DFT results

chalcopyrite CuAlSe2, Se-site vacancy by r2SCAN+rVV10, against HSE06's band edges -> depth of the donor charge transition level from the CBM 2.05 eV, acceptor energy level EA measured from the top of the valence band 1.59 eV, deepest defect transition level, from the nearer of the VBM and CBM 0.74 eV